Simulation summary

According to optB88-vdW, a neutral strontium-site vacancy (3-fold site) in Sr5Pd2Ag [Fmmm] (calculated in a cell of 32 atoms) has a density of states N(E) averaged over approximately EF ± 0.4 eV of 0.611 states/eV per atom.